{"compound": "isoferroplatinum (Pt₃Fe)", "system": "(111) surface plane, thickness t = 8.9 Å", "method": "GGA-PBEsol", "remark": "not the ground state", "mean nearest-neighbour distance [angstrom]": 2.652, "extent of the slab's atomic coordinates along the surface normal [angstrom]": 6.656, "closest atom–atom distance [angstrom]": 2.626}
{"compound": "Fe₃Ni₂ intermetallic", "space_group": "C2/m", "system": "(100) surface plane, thickness t = 17.0 Å", "method": "GGA-PBEsol", "mean nearest-neighbour distance [angstrom]": 2.371, "extent of the slab's atomic coordinates along the surface normal [angstrom]": 15.64, "closest atom–atom distance [angstrom]": 2.286}
{"compound": "MnP", "system": "(100) film, about 10 Å thick, with Te for the outermost P", "method": "GGA-PBEsol", "mean nearest-neighbour distance [angstrom]": 2.312, "out-of-plane distance between the outermost atoms [angstrom]": 11.32, "substituent–host NN distance in the slab [angstrom]": 2.678}
{"compound": "Sn4Ge3", "space_group": "C2/m", "system": "(001) surface, 6.2 Å film", "method": "GGA-PBE", "mean nearest-neighbour distance [angstrom]": 2.852, "extent of the slab's atomic coordinates along the surface normal [angstrom]": 3.781, "closest atom–atom distance [angstrom]": 2.816}
{"compound": "NbSSe", "space_group": "P-3m1", "system": "sheet, 2 layers", "method": "PBE+D3(BJ)", "mean nearest-neighbour distance [angstrom]": 2.505, "out-of-plane distance between the outermost atoms [angstrom]": 9.251, "average interlayer distance d [angstrom]": 5.935}
{"compound": "yttrium scandium indium nitride YScInN₃", "space_group": "Imm2", "system": "(010) surface plane, thickness t = 9.4 Å", "method": "GGA-PBEsol", "mean nearest-neighbour distance [angstrom]": 2.255, "extent of the slab's atomic coordinates along the surface normal [angstrom]": 7.066, "closest atom–atom distance [angstrom]": 2.184}
{"compound": "cesium potassium tin chloride CsKSnCl₆", "space_group": "F-43m", "system": "(110) surface plane, thickness t = 14.9 Å", "method": "GGA-PBE", "mean nearest-neighbour distance [angstrom]": 2.699, "extent of the slab's atomic coordinates along the surface normal [angstrom]": 14.53, "closest atom–atom distance [angstrom]": 2.446}
{"compound": "ScZrGa2Ge2", "space_group": "Amm2", "system": "(010) surface, 3.9 Å film", "method": "r²SCAN", "mean nearest-neighbour distance [angstrom]": 2.686, "extent of the slab's atomic coordinates along the surface normal [angstrom]": 3.307, "closest atom–atom distance [angstrom]": 2.579}
{"compound": "hafnium platinum sulfide HfPtS₄", "space_group": "P2/m", "system": "two-dimensional structure, thickness 1 layer", "method": "rev-vdW-DF2", "remark": "doubtful: the cell's symmetry or starting geometry may have kept it from a lower structure", "mean nearest-neighbour distance [angstrom]": 2.448, "out-of-plane distance between the outermost atoms [angstrom]": 2.971}
{"compound": "LaY intermetallic", "space_group": "R3m", "system": "(11-20) surface plane, thickness t = 3.7 Å", "method": "GGA-PBE", "mean nearest-neighbour distance [angstrom]": 3.436, "extent of the slab's atomic coordinates along the surface normal [angstrom]": 2.226, "closest atom–atom distance [angstrom]": 3.351}
{"compound": "NbRh intermetallic", "system": "slab cut parallel to the (110) plane, t ≈ 8 Å, outermost Rh atoms replaced with Co", "method": "GGA-PBEsol", "mean nearest-neighbour distance [angstrom]": 2.623, "out-of-plane distance between the outermost atoms [angstrom]": 5.877, "substituent–host NN distance in the slab [angstrom]": 2.578}
{"compound": "wurtzite CdS", "space_group": "P63mc", "system": "(10-10) surface, 3.6 Å film", "method": "r²SCAN", "mean nearest-neighbour distance [angstrom]": 2.460, "extent of the slab's atomic coordinates along the surface normal [angstrom]": 1.707, "closest atom–atom distance [angstrom]": 2.460}
{"compound": "Ga₃Te₂Se", "space_group": "Cm", "system": "two-dimensional structure, 2-layer slab", "method": "PBE+D3(BJ)", "mean nearest-neighbour distance [angstrom]": 2.520, "out-of-plane distance between the outermost atoms [angstrom]": 12.82, "average interlayer distance d [angstrom]": 7.271}
{"compound": "ordered Sn₀.₅Ge₀.₅O₂", "space_group": "P2₁/c", "system": "(010) surface plane, thickness t = 9.4 Å", "method": "GGA-PBE", "mean nearest-neighbour distance [angstrom]": 1.909, "extent of the slab's atomic coordinates along the surface normal [angstrom]": 9.094, "closest atom–atom distance [angstrom]": 1.823}
{"compound": "CsVAs₂Te₇", "space_group": "C2", "system": "(100) surface plane, thickness t = 10.6 Å", "method": "GGA-PBE", "mean nearest-neighbour distance [angstrom]": 2.710, "extent of the slab's atomic coordinates along the surface normal [angstrom]": 8.904, "closest atom–atom distance [angstrom]": 2.505}
{"compound": "ZrTiGeSi3", "space_group": "C2", "system": "(100) surface, 4.4 Å film", "method": "GGA-PBE", "mean nearest-neighbour distance [angstrom]": 2.506, "extent of the slab's atomic coordinates along the surface normal [angstrom]": 2.434, "closest atom–atom distance [angstrom]": 2.428}
{"compound": "alpha-GeSe", "space_group": "Pnma", "system": "two-dimensional structure, 2-layer slab", "method": "rev-vdW-DF2", "mean nearest-neighbour distance [angstrom]": 2.554, "out-of-plane distance between the outermost atoms [angstrom]": 8.123, "average interlayer distance d [angstrom]": 5.547}
{"compound": "scandium gallium carbide ScGa₃C₃", "space_group": "P-6m2", "system": "(11-20) surface plane, thickness t = 5.1 Å", "method": "r²SCAN", "mean nearest-neighbour distance [angstrom]": 1.984, "extent of the slab's atomic coordinates along the surface normal [angstrom]": 3.789, "closest atom–atom distance [angstrom]": 1.885}
{"compound": "Cd₂ZnS₂Se", "space_group": "Imm2", "system": "(100) surface plane, thickness t = 4.1 Å", "method": "GGA-PBEsol", "mean nearest-neighbour distance [angstrom]": 2.342, "extent of the slab's atomic coordinates along the surface normal [angstrom]": 2.750, "closest atom–atom distance [angstrom]": 2.261}
{"compound": "rock-salt CsI", "system": "(110) surface plane, thickness t = 13.9 Å", "method": "GGA-PBE", "mean nearest-neighbour distance [angstrom]": 3.843, "extent of the slab's atomic coordinates along the surface normal [angstrom]": 10.98, "closest atom–atom distance [angstrom]": 3.803}
{"compound": "WGeSi", "system": "slab cut parallel to the (110) plane, t ≈ 14 Å, outermost Ge atoms replaced with Pt", "method": "GGA-PBE", "mean nearest-neighbour distance [angstrom]": 2.615, "out-of-plane distance between the outermost atoms [angstrom]": 12.01, "substituent–host NN distance in the slab [angstrom]": 2.675}
{"compound": "3R-GaSe", "system": "two-dimensional structure, thickness 1 layer", "method": "r2SCAN+D3(BJ)", "mean nearest-neighbour distance [angstrom]": 2.446, "out-of-plane distance between the outermost atoms [angstrom]": 4.760, "lattice parameter along the a axis [angstrom]": 3.751}
{"compound": "CuAl2-type Ta₂Ni", "system": "(101) surface plane, thickness t = 5.8 Å", "method": "GGA-PBE", "mean nearest-neighbour distance [angstrom]": 2.541, "extent of the slab's atomic coordinates along the surface normal [angstrom]": 4.145, "closest atom–atom distance [angstrom]": 2.473}
{"compound": "1T-TaS2", "space_group": "P-3m1", "system": "sheet, 2 layers", "method": "r2SCAN+D3(BJ)", "mean nearest-neighbour distance [angstrom]": 2.466, "out-of-plane distance between the outermost atoms [angstrom]": 8.971, "average interlayer distance d [angstrom]": 5.934}
{"compound": "wurtzite GaP", "system": "(10-10) surface plane, thickness t = 13.5 Å", "method": "GGA-PBE", "mean nearest-neighbour distance [angstrom]": 2.348, "extent of the slab's atomic coordinates along the surface normal [angstrom]": 11.64, "closest atom–atom distance [angstrom]": 2.270}
{"compound": "Ge2Al2S5", "space_group": "P-3m1", "system": "sheet, 1 layer", "method": "rev-vdW-DF2", "mean nearest-neighbour distance [angstrom]": 2.515, "out-of-plane distance between the outermost atoms [angstrom]": 12.01, "lattice parameter along the a axis [angstrom]": 3.616}
{"compound": "HfSiO4", "space_group": "I41/amd", "system": "(110) surface, 4.7 Å film", "method": "GGA-PBE", "mean nearest-neighbour distance [angstrom]": 1.736, "extent of the slab's atomic coordinates along the surface normal [angstrom]": 4.261, "closest atom–atom distance [angstrom]": 1.647}
{"compound": "Ni2Cu", "space_group": "I4/mmm", "system": "(100) surface, 6.2 Å film", "method": "GGA-PBEsol", "mean nearest-neighbour distance [angstrom]": 2.386, "extent of the slab's atomic coordinates along the surface normal [angstrom]": 4.928, "closest atom–atom distance [angstrom]": 2.349}
{"compound": "ScInO3", "space_group": "R-3", "system": "(0001) surface, 9.6 Å film", "method": "GGA-PBEsol", "mean nearest-neighbour distance [angstrom]": 2.054, "extent of the slab's atomic coordinates along the surface normal [angstrom]": 7.249, "closest atom–atom distance [angstrom]": 1.980}
{"compound": "K₄PtPd intermetallic", "space_group": "R-3m", "system": "(11-20) surface plane, thickness t = 8.0 Å", "method": "GGA-PBEsol", "mean nearest-neighbour distance [angstrom]": 3.182, "extent of the slab's atomic coordinates along the surface normal [angstrom]": 5.364, "closest atom–atom distance [angstrom]": 3.152}
{"compound": "TiTaRu₂ intermetallic", "space_group": "Fm-3m", "system": "(110) surface plane, thickness t = 8.8 Å", "method": "GGA-PBE", "mean nearest-neighbour distance [angstrom]": 2.626, "extent of the slab's atomic coordinates along the surface normal [angstrom]": 6.813, "closest atom–atom distance [angstrom]": 2.526}
{"compound": "2H-CuScO2", "space_group": "P63/mmc", "system": "(11-20) surface, 6.5 Å film", "method": "GGA-PBE", "mean nearest-neighbour distance [angstrom]": 1.882, "extent of the slab's atomic coordinates along the surface normal [angstrom]": 4.831, "closest atom–atom distance [angstrom]": 1.835}